Compound; System; Functional; ω_E (stiffest axis, all other atoms clamped) [1/cm]; Second-highest vibrational wavenumber from the single-atom partial Hessian (all other atoms frozen) [1/cm]; ν̃_E (softest axis, all other atoms fixed) [1/cm]
α-aluminium oxide; complex of a carbon-on-aluminum substitution and a germanium-on-aluminum substitution, charge +2, C3 symmetry, atom: the defect's C, with 3 O as neighbours; r²SCAN; 1232; 1229; 731